Ba4NdMn3O12 (R-3m) by r²SCAN → molecular-field ordering temperature without the contribution of the 4f moments 88 K, Curie-Weiss temperature Θ$_{CW}$ (4f moments not included) 85 K, energy span of the magnon dispersion 30 meV, spin-wave stiffness 50 meV Å², micromagnetic exchange constant 0.56 pJ/m